Computed values

formula	space group	system	experiment	method	remark	result
zinc-blende InP	F-43m	+2% biaxial strain in the (110) plane, other dimensions held	-	DFT (PBEsol)	-	mean NN distance 2.574 Å; min. P–1NN distance 2.574 Å; longest P–X distance (X = first-shell neighbor) 2.587 Å
antifluorite dirubidium selenide	-	-	-	PET-OMAD-S (machine-learned potential)	without LO-TO splitting	top zone-centre optical mode 100 cm-1
tetragonal Au2Lu	#139	-	-	DFT (PBEsol)	-	(ρλ)_avg over directions 15.34 10⁻¹⁶ Ω m²; in-plane ρλ product 15.92 10⁻¹⁶ Ω m²; bulk resistivity × MFP, c direction 14.31 10⁻¹⁶ Ω m²; Poisson's ratio νH in the Hill approximation 0.328; isotropic aggregate VP 3.432 km/s; isotropic aggregate VS 1.738 km/s
rock-salt TiC	Fm-3m	-1.5% uniaxial strain along [111]	-	r2SCAN meta-GGA	-	theoretical energy band gap 0.00 eV
D022 niobium trialuminide	#139	pressure: 10 GPa	-	DFT (PBEsol)	doubtful	near-Fermi-level density of states (DOS, window half-width ≈ 0.2 eV) 0.120 states/eV per atom; bulk resistivity × MFP, c direction 82.45 10⁻¹⁶ Ω m²
L12 Ni3Ge	-	-	-	DFT (PBE)	-	lowest zone-centre optic mode frequency (negative when imaginary) 160.1 cm-1
YNi2P2	I4/mmm	-	-	DFT (PBEsol)	-	volume 13.6 Å³/atom
tetragonal Mo3Nb	#123	-	-	DFT (PBEsol)	-	(ρλ)_avg over directions 7.480 10⁻¹⁶ Ω m²; in-plane ρλ product 7.410 10⁻¹⁶ Ω m²; bulk resistivity × MFP, c direction 7.624 10⁻¹⁶ Ω m²; Poisson's ratio νH in the Hill approximation 0.310; isotropic aggregate VP 6.362 km/s; isotropic aggregate VS 3.340 km/s
wulfenite (lead molybdenum oxide)	#88	-	formation enthalpy -1051.9 kJ/mol (wulfenite, 298.15 K)	revTPSS	doubtful: it includes the strain energy of another functional's geometry	formation energy from the elements -1.77 eV per atom
D022 tantalum trialuminide	#139	-	-	WC	-	near-Fermi-level density of states (DOS, window half-width ≈ 0.2 eV) 0.156 states/eV per atom; ⟨vF⟩ 3.455 10⁵ m/s
cristobalite-type BPO4	I-4	-	-	DFT-LDA	-	electron effective mass m* 0.60 m₀
α-Zr	P63/mmc	-	-	DFT-LDA	-	near-Fermi-level density of states (DOS, window half-width ≈ 0.2 eV) 1.032 states/eV per atom; ⟨vF⟩ 3.378 10⁵ m/s
tetragonal Pd2CaP2	#139	-	-	PET-OMAD-S (machine-learned potential)	-	bulk modulus B 120 GPa
rocksalt strontium monosulfide	#225	biaxially strained by +0.75% in the (001) plane	unstrained SrS (NaCl structure, Fm-3m): smallest direct gap 4.83 eV (2 K, at X)	GW (G0W0@PBE)	-	theoretical minimum direct energy gap 4.422 eV
cubic BaF2	Fm-3m	-2.4% uniaxial strain along [001]	unstrained BaF2 (Fm-3m): density 4.89 g/cm³ (printed as specific gravity)	DFT (PBEsol)	-	density 5.018 g/cm^3; mean NN distance 2.662 Å; min. F–1NN distance 2.662 Å; longest F–X distance (X = first-shell neighbor) 2.662 Å; ⟨ε⊥⟩ 0.773 %
face-centered cubic titanium	-	-	Ti (hexagonal, P63/mmc): bulk modulus 105 GPa	DFT (PBEsol)	-	bulk modulus B 115 GPa
tetragonal AlInP2	#115	with the lattice vectors of GaAlP2	-	vdW-DF-C09	-	electron effective mass m* 0.30 m₀
cubic boron monoarsenide	-	(001) plane strained biaxially by +2.4%, remaining dimensions unchanged	-	r2SCAN meta-GGA	-	electron effective mass m* 0.30 m₀
hexagonal tantalum(III) nitride (TaN)	#189	+3% [11-20]/[1-100] shear strain	-	DFT (PBEsol)	-	mean NN distance 2.072 Å; min. Ta–1NN distance 2.026 Å; longest Ta–X distance (X = first-shell neighbor) 2.162 Å
MgZn3O4	P-43m	-	-	PBE+D3(BJ)	-	mh* (harmonic average over directions) 0.627 m₀
zinc-blende ZnS	F-43m	-	hole mass 0.59 m_e (zincblende, 300 K)	DFT (PBEsol)	-	mh* (harmonic average over directions) 0.354 m₀
wurtzite cadmium monoxide	-	-	CdO (NaCl structure, Fm-3m): Debye temperature 255 K (diffraction, neutral-atom scattering factors, X-ray Debye-Waller factors)	PET-OMAD-S (machine-learned potential)	-	elastic stiffness constant C44 14.09 GPa; Poisson's ratio νH in the Hill approximation 0.439; isotropic aggregate VP 4.253 km/s; isotropic aggregate VS 1.406 km/s; θD from the mean sound velocity 188.3 K
trigonal NbAlCP	#156	-	-	r2SCAN meta-GGA	-	theoretical energy band gap 0.00 eV
tetragonal WSiC2	#115	-	-	SevenNet-0 (machine-learned potential)	-	elastic stiffness constant C44 36.32 GPa; Poisson's ratio νH in the Hill approximation 0.410; isotropic aggregate VP 5.920 km/s; isotropic aggregate VS 2.309 km/s; θD from the mean sound velocity 345.1 K